Simulation summary

* tetragonal KCuH3 in I4/mcm, biaxially strained by +3% in the (001) plane, cell otherwise fixed: DFT-PBE mean nearest-neighbor separation 1.860 Å, shortest H–X distance (X in the first shell) 1.571 Å, distance from hydrogen to the furthest atom in its first coordination sphere 1.756 Å
* Laves phase RbBi2, constrained to the CsBi2 lattice: DFT-r2SCAN mean nearest-neighbor separation 3.660 Å, mean distance between the rubidium site and the 16 closest atoms 4.104 Å